r2SCAN meta-GGA gives a (010)-oriented surface of Nb11Mo (Cmmm) (6.9 Å thin film) a surface energy of 2.28 J/m2.